First-principles data

| formula | space group | system | functional | result |
|---|---|---|---|---|
| Zr₂TiNi(110) surface | #99 | 4.4 Å thick film | GGA-PBEsol | density of states within about 0.2 eV of the Fermi level 1.257 states/eV per atom |
| SrCdNi₆O₈ | #200 | - | revTPSS | density of states within about 0.4 eV of the Fermi level 0.392 states/eV per atom |